GeSb2Te4 in R-3m, under +1.5% of biaxial strain in the (0001) plane (on the ordered crystal's own axes); GGA-PBEsol; near-Fermi-level density of states (DOS, window half-width ≈ 0.4 eV): 0.449 states/eV per atom
In<sub>7</sub>Sn<sub>2</sub> intermetallic in P-31m; MS-PBEl (remark: doubtful); near-Fermi-level density of states (DOS, window half-width ≈ 0.4 eV): 0.460 states/eV per atom
tetragonal perovskite O<sub>3</sub>SnTi; rVV10; VRH shear modulus G: 38.37 GPa; VRH Young's modulus: 97.84 GPa; elastic constant C<sub>11</sub>: 178.7 GPa; elastic constant C<sub>12</sub>: 86.21 GPa
FeBi<sub>2</sub>F<sub>8</sub> (iron bismuth fluoride) in C2/m, (001) facet, 8.8-Å-thick slab; HSE06 hybrid DFT; conduction band minimum below the vacuum level: 1.62 eV
YNiAl<sub>3</sub> intermetallic in Pnma, (010) facet, 4.0-Å-thick slab; r2SCAN meta-GGA; surface energy γ: 1.58 J/m²
IrGaAl<sub>4</sub> intermetallic in I4<sub>1</sub>/amd, (010) facet, 4.2-Å-thick slab; HSE06 hybrid DFT; WF: 4.42 eV
Ti<sub>2</sub>Pd<sub>3</sub> intermetallic in Cmcm; GGA-PBEsol; near-Fermi-level density of states (DOS, window half-width ≈ 0.2 eV): 0.810 states/eV per atom
MnCo<sub>2</sub>Zn intermetallic in Fm-3m; HSE06 hybrid DFT; theoretical band-gap energy: 0.00 eV